At the HSE06 ΔSCF on r2SCAN+rVV10 geometries level, a C atom (in C9H24HfN3O3; bonded to 3 H and N; one of 3 alike) of the adsorbed product of the step O-Hf(NEtMe)3* + O3 → O-Hf(NEtMe)2(NMeCHMe-OOOH)* (earlier: Hf(NEtMe)4 binds at O-H and loses NEtMe as HNEtMe) on (101) face of alpha-cristobalite SiO2 carrying 4.9 hydroxyls per square nanometre as single silanols (coverage 0.61 × 10¹⁴ cm⁻²) (remark: its lab check passed, but had no case like this; the product may have lower forms) shows a C 1s core-level binding energy (CLBE, from the surface's pre-adsorption vacuum level, aligned to one measured peak) of 290.81 eV.